First-principles data

[CHGNet 0.3.0+D3(BJ) (machine-learned potential)] AlBNAs (P-6m2), at 0.5 GPa (remark: doubtful: it relaxed to a cell whose proportions differ from the given one's by over 8%): mean atomic volume = 16.7 Å^3/atom
[r2SCAN] MgHf2O5 (Cmcm), -1.6% uniaxial strain along [010]: largest Hf–ligand distance in the first coordination shell = 2.222 angstrom, mean strain normal to the load axis = 0.487 %